First-principles data

Q: What does r²SCAN+rVV10 give for the etch step (*Ge)Ge(OH)3 + H2O(g) → *GeH + Ge(OH)4(g) (H2O breaking the last Ge-Ge back bond; once the site has reacted with 2 H2O) on Ge(100)-(2×1), with one H on each dimer atom (1.28 nm² cell) (remark: this method missed its lab check on barriers)?
A: The activation barrier relative to the adsorbed reactants is 1.62 eV and the energy of the transition state with respect to the infinitely separated reactants is 1.12 eV.

Q: What does r²SCAN+rVV10 give for the reaction B(CH3)3(g) → B(CH3)2* + CH3* (dissociative adsorption) at two neighbouring top atoms (bare C and bare C) on otherwise hydrogen-terminated diamond(111) (cell cross-section 0.88 nm² parallel to the surface) (remark: this method missed its lab check on barriers; a spin crossing wasn't calculated)?
A: The activation barrier relative to the adsorbed state is 0.43 eV, the reverse barrier height E_b,rev is 2.27 eV and the overall energy barrier (largest rise from any state to a later one) is 0.43 eV.

Q: What does r²SCAN+rVV10 give for the reaction CoCp2 → Co(C5H5)* + C5H5* (dissociative adsorption) on bare W(110) surface (cell cross-section 1.13 nm² parallel to the surface) (remark: this method missed its lab check on barriers; a higher saddle may lie on the way; the saddle covers only a later part of the step)?
A: The activation energy from an intermediate is 0.69 eV and the E_TS − E(separated reactants) is -2.89 eV.

Task: estimate the PBE0-D3(BJ) on r²SCAN+rVV10 geometries result for the reaction Ca-O + H2 → Ca-H + H-O of one molecule with one Ca-O bond in amorphous CaMgSi2O6 (at one 2.45 Å bond picked for a low product, with the attacked Ca bonded to 5 O, and the leaving O to 1 Si, 1 Mg and 1 Ca at angles of 98° and 137° to the bond) (remark: barely checked against measurements; a learned potential made the glass; other bonds change too; probably about 0.2 eV too low, to judge by coupled cluster on molecules; the search is unsure in glasses with a metal; includes the molecule's move from another atom, where it may react more easily).
Answer: activation barrier ΔE‡ referenced to the molecule's most stable precursor state at the bond 0.94 eV

Task: estimate the RPBE//r²SCAN+rVV10 result for the reaction OH* + EtSH → SEt* + H2O (surface group's replacement) on hexagonal La2O3(0001) hydroxylated to 10.0 OH/nm² (cell cross-section 1.20 nm² parallel to the surface) (remark: not checked against measurements; a barrierless path may exist; a higher saddle may lie on the way; a lower path may exist; the product isn't quite the equation's; the saddle covers only a later part of the step).
Answer: forward barrier, highest climb from a minimum to a saddle point 0.10 eV

Task: estimate the rev-vdW-DF2//r²SCAN+rVV10 result for the reaction O-Si(nPr)(OMe)2* + H2O → O-Si(nPr)(OH)(OMe)* + MeOH (co-reactant's ligand exchange; following O-H* + Si(nPr)(OMe)3 → O-Si(nPr)(OMe)2* + MeOH; the grafted Si is bonded to one O of the surface) on α-cristobalite SiO2(101) with 4.9 single silanols per nm² (1.63 nm² cell) (remark: r2SCAN+rVV10 missed its lab check on barriers; a higher saddle may lie on the way).
Answer: forward barrier, highest climb from a minimum to a saddle point 1.32 eV and reverse reaction barrier, largest minimum-to-saddle-point rise 1.02 eV

Task: estimate the RPBE//r²SCAN+rVV10 result for the etch step (*Si)SiCl3 → *SiCl + SiCl2(g) (SiCl2 leaving; once the site has reacted with 2 HCl) on Si(110), with one H on each top Si atom (1.25 nm² cell) (remark: r2SCAN+rVV10 missed its lab check on barriers; a higher saddle may lie on the way; a lower path may exist; other bonds change too).
Answer: activation barrier 0.98 eV

Q: What does rev-vdW-DF2//r²SCAN+rVV10 give for the etch step ClF3(g) → ClF2 (on a further N) + F (on the site's own Si), with none of the surface's bonds parted (the first reaction of ClF3 near the Si-N back bond of (*N)SiF3; once the site has reacted with 2 HF) on a-Si3N4 with coverages of 4.3 nm⁻² for F and 4.3 nm⁻² for NH (initial-state d(Si–F) = 1.57, 1.58, 1.58 Å, d(Si–N) = 1.67 Å, 1.16 nm² surface cell) (remark: r2SCAN+rVV10 missed its lab check on barriers; another bond may react more easily; its edge-sharing tetrahedra may be unusually reactive; one patch of a glass that a learned potential made; one site of one small amorphous model; the surface is metastable, as it has a lower form)?
A: The activation barrier relative to the adsorbed reactants is 0.10 eV and the energy of the transition state with respect to the infinitely separated reactants is -1.15 eV.

Task: estimate the r²SCAN+rVV10 result for the reaction TaCl5 → TaCl4* + Cl* (dissociative adsorption) on adsorbate-free TiN(100) (cell cross-section 1.16 nm² parallel to the surface) (remark: this method missed its lab check on barriers).
Answer: activation barrier relative to the adsorbed state 1.04 eV, E_TS − E(separated reactants) -3.60 eV and reverse barrier height E_b,rev 1.01 eV

Q: What does ωB97M-V//r²SCAN+rVV10 give for the ligand transfer F* + Al(C2H5)3 → C2H5* + AlF(C2H5)2, which hands C2H5 to a top Al atom (originally bonded to 3 O and 3 F) on α-Al2O3(0001) slab with a fluorinated surface holding 15.3 F per nm² (simulation cell with a 1.37 nm² cross-section parallel to the surface) (remark: r2SCAN+rVV10 missed its lab check on barriers; a surface atom is also pulled from its site)?
A: The activation barrier relative to the adsorbed state is 1.45 eV, the E_TS − E_separated reactants is 0.83 eV and the E_TS − E_products(ads) is 0.69 eV.

Task: estimate the ωB97M-V//r²SCAN+rVV10 result for the reaction NH3 → NH2* + H* (dissociative adsorption) on adsorbate-free InP(110) (cell cross-section 1.47 nm² parallel to the surface) (remark: r2SCAN+rVV10 missed its lab check on barriers).
Answer: activation barrier relative to the adsorbed state 2.12 eV, E_TS − E(separated reactants) 0.86 eV and reverse barrier height E_b,rev 0.27 eV

Q: What does PBE0-D3(BJ) on r²SCAN+rVV10 geometries give for the reaction Si-H + H2S → Si-SH + H2 of one molecule with one Si-H bond in a-Si:H (10% H, H12Si108 cell) (one 1.5 Å bond taken for a low-energy product, attacked Si (1 H and 3 Si neighbours) and leaving H (1 Si neighbours)) (remark: barely checked against measurements; a learned potential made the glass; other bonds change too; probably about 0.2 eV too low, to judge by coupled cluster on molecules; includes the molecule's move from another atom, where it may react more easily)?
A: The activation barrier ΔE‡ referenced to the molecule's most stable precursor state at the bond is 1.96 eV.

Task: estimate the rev-vdW-DF2 on r²SCAN+rVV10 geometries result for the reaction Si-O + H2S → Si-SH + H-O of one molecule with one Si-O bond in a-Si2N2O (for the bond with the lowest-lying transition state identified) (remark: barely checked against measurements; a learned potential made the glass; probably about 0.2 eV too low, to judge by coupled cluster on molecules; the attacked bond doesn't fully break).
Answer: activation barrier ΔE‡ referenced to the molecule's most stable precursor state at the bond 0.56 eV

Q: What does RPBE//r²SCAN+rVV10 give for the reaction Cl* + H* → HCl(g) (recombinative desorption) at two bonded surface atoms (In-Cl and As-H) on otherwise clean InAs(110) surface (cell cross-section 1.57 nm² parallel to the surface) (remark: r2SCAN+rVV10 missed its lab check on barriers)?
A: The reaction barrier is 1.14 eV and the barrier for the back reaction of the adsorbed products is 0.41 eV.

Q: What does r²SCAN+rVV10 give for the reaction GeH3* → GeH2* + H* (decomposition of an adsorbed fragment; the group's H moves to a surface Si atom that is three or more bonds from its site) at the two atoms of one dimer (Si-GeH3 and Ge-H) on otherwise adsorbate-free Si(001)-(2×1) (cell cross-section 2.36 nm² parallel to the surface) (remark: this method missed its lab check on barriers; a bare dimer is flat rather than buckled in some state; a lower path may exist; a spin crossing wasn't calculated; a structure isn't fully relaxed; may be too high, as neighbouring dimers tilt alike at a saddle)?
A: The reaction barrier is 0.73 eV and the reverse barrier height E_b,rev is 0.41 eV.

Q: What does ωB97M-V//r²SCAN+rVV10 give for the reaction Ga(CH3)3(g) → Ga(CH3)2* + CH3* (dissociative adsorption; Ga(CH3)2 goes to the N atom and CH3 to the B atom) at two bonded surface atoms (bare B and bare N) on clean GaN(10-10) surface (cell cross-section 1.32 nm² parallel to the surface) (remark: r2SCAN+rVV10 missed its lab check on barriers)?
A: The activation barrier relative to the adsorbed state is 0.93 eV, the E_TS − E(separated reactants) is -0.57 eV and the reverse barrier height E_b,rev is 0.64 eV.

Task: estimate the RPBE//r²SCAN+rVV10 result for the reaction O-TiCl3* + H2O → O-TiCl2(OH)* + HCl (co-reactant's ligand exchange; following O-H* + TiCl4 → O-TiCl3* + HCl; the grafted Ti is bonded to two O and one OH of the surface) on amorphous Ta2O5 with 4.7 OH per nm² (1.27 nm² cell) (remark: r2SCAN+rVV10 missed its lab check on barriers; a higher saddle may lie on the way; one patch of a glass that a learned potential made; the barrier may be largely the molecule's release from another site).
Answer: energy barrier relative to the adsorbed reactants 0.71 eV, barrier height measured from the separated reactants 0.34 eV, barrier for the reverse step from an intermediate 0.35 eV and overall activation energy (maximum energy increase from any state to any later state, including desorption) 0.71 eV

Task: estimate the r²SCAN+rVV10 result for the etch step CH3F(g) → CH3 (on 1 O) + F (on 3 Y) (CH3F breaking its C-F bond) on Y2O3(111) (bixbyite, Ia-3, clean surface) (computational cell spanning 1.94 nm² in the surface plane) (remark: not checked against measurements).
Answer: activation barrier relative to the adsorbed reactants 1.50 eV, energy of the transition state with respect to the infinitely separated reactants 0.71 eV and back-reaction barrier 3.72 eV

Task: estimate the RPBE//r²SCAN+rVV10 result for the reaction O-H* + HfCl4 → O-HfCl3* + HCl (first ligand exchange) on (-111) surface of monoclinic HfO2, hydroxylated with 2.3 terminal and 2.3 bridging OH plus 2.3 H2O per nm² (calculated in a cell of 1.31 square nanometers) (remark: r2SCAN+rVV10 missed its lab check on barriers; a higher saddle may lie on the way; other bonds change too; the products lie above the transition state; the saddle covers only part of the step; the saddle may be that of another motion).
Answer: largest minimum-to-saddle energy rise 0.54 eV and barrier height measured from the separated reactants 0.06 eV

Q: What does r²SCAN+rVV10 give for the etch step *GaCl + HCl(g) → *GaCl-Cl + H (on 1 As), where Cl is shared with Ga (HCl splitting its H-Cl bond; once the site has reacted with 1 HCl) on bare GaAs(110) slab (computational cell spanning 1.35 nm² in the surface plane) (remark: not checked against measurements; a barrierless path may exist; a higher saddle may lie on the way; a lower path may exist; the molecule first splits at other atoms; the saddle covers only a later part of the step)?
A: The activation energy relative to the start of the reaction path is 1.03 eV and the energy of the transition state with respect to the infinitely separated reactants is -0.21 eV.

Q: What does r²SCAN+rVV10 give for the reaction I* + H* → HI(g) (recombinative desorption) at neighbouring atoms of two dimers in one row (Ge-I and Sn-H) on Ge(001)-(2×1):H surface, apart from the reacting sites (cell cross-section 2.56 nm² parallel to the surface) (remark: this method missed its lab check on barriers; no saddle was found)?
A: The reaction barrier is 2.26 eV.

Q: What does rev-vdW-DF2//r²SCAN+rVV10 give for the reaction H2(g) + CH3* → H* + CH4(g) (exchange with a surface group; the molecule's H atom bonds to the surface group's C atom, and the rest of the molecule stays on the surface) at a surface In atom on otherwise clean InSb(110) surface (neighbouring Sb capped by H, 1.80 nm² simulation cell) (remark: not checked against measurements)?
A: The activation barrier relative to the adsorbed state is 1.32 eV, the E_TS − E(separated reactants) is 1.26 eV, the barrier for the back reaction of the adsorbed products is 1.56 eV and the overall activation energy, largest rise from any state to a later one, with desorption included is 1.32 eV.

Task: estimate the rev-vdW-DF2//r²SCAN+rVV10 result for the reaction Ga(CH3)3(g) → Ga(CH3)2* + CH3* (dissociative adsorption; Ga(CH3)2 goes to the N atom and CH3 to the In atom) at two top atoms that face each other across a trough (bare In and bare N) on clean InN(10-10) (1.61 nm² cell) (remark: r2SCAN+rVV10 missed its lab check on barriers).
Answer: activation barrier relative to the adsorbed state 0.02 eV, E_TS − E(separated reactants) -1.51 eV and reverse barrier height E_b,rev 0.31 eV

Q: What does r²SCAN+rVV10 give for the reaction O-TiI3* + H2O → O-TiI2(OH)* + HI (co-reactant's ligand exchange; following O-H* + TiI4 → O-TiI3* + HI; the grafted Ti is bonded to one O and one OH of the surface) on hydroxylated anatase TiO2(001) with 4.7 terminal OH/nm² (cell cross-section 1.28 nm² parallel to the surface) (remark: this method missed its lab check on barriers; a higher saddle may lie on the way; the barrier may be largely the molecule's release from another site; the saddle covers only part of the step)?
A: The activation barrier relative to the adsorbed state is 1.00 eV, the E_TS − E(separated reactants) is -0.01 eV, the ΔE‡_rev (referenced to an intermediate) is 0.55 eV and the overall activation energy, largest rise from any state to a later one, with desorption included is 1.00 eV.